At the r²SCAN+rVV10 level, a surface Ta atom (bonded to H and 10 Ta, and to Si of the adsorbate; 0.1 Å above the adsorbate-free surface's top heavy atom; Ta-Ta 2.75 to 3.60 Å, Ta-adsorbate Si 2.50 Å) beside reacted SiH3(NiPr2) (split into C6H14NSi (on Ta) and 3 × H (on Ta)) on clean Ta(110) (coverage 0.81 × 10¹⁴ cm⁻²) (remark: other products may be lower) shows a bonded Ta–H distance of 2.01 Å.